Computed values

GLLB-SC gives BeCdHgTe3 [Cm] a harmonic mean of the directional hole effective masses of 0.211 m_0.
r²SCAN gives Bi substituting for Te in Fr2ZnTe2 [C2/c] (1 in 12) a unit-cell edge length a of 10.79 Å, a unit-cell parameter b of 15.65 Å, a c-axis lattice parameter of 7.263 Å, a mean distance between the dopant and its 2 nearest neighbours of 2.767 Å and a relative change in volume per atom of 0.773 %.
PBEsol gives nickel incorporated on the copper sublattice in tetragonal WPt9Cu2 [No. 123] (1 in 8) (remark: doubtful: two programs disagree under PBEsol) a total spin moment ms of the cell of 1.287 Bohr magnetons and a maximum local spin moment of 0.631 Bohr magnetons.
HSE06 predicts that orthorhombic RbHg2InTe4(010) surface [No. 23] (13.2 Å film) has an E_surf of 0.1 J m-2.
HSE12s gives orthorhombic NbFe4B2(100) surface [No. 65] (8.4 Å film) a theoretical VBM–CBM gap of 0.0 eV.
B3LYP gives rhombohedral Al5P3AsSb [No. 160] a theoretical maximum gap around the Fermi energy of 1.538 eV and a theoretical energy gap between occupied and unoccupied states of 1.538 eV.
r²SCAN gives neutral niobium on the hafnium site (site 2 of 2) in hexagonal Hf3ZrNb2N6 [No. 187] (48-atom cell) an average nearest-neighbor outward relaxation at the defect site of -0.007 Å and a greatest distance moved by any host atom of 0.008 Å.
SevenNet-0 (machine-learned potential) gives a neutral O interstitial in ScRuGa5 [P4/mmm] (28-atom cell, from the pure elements) an energy of formation of -2.4 eV.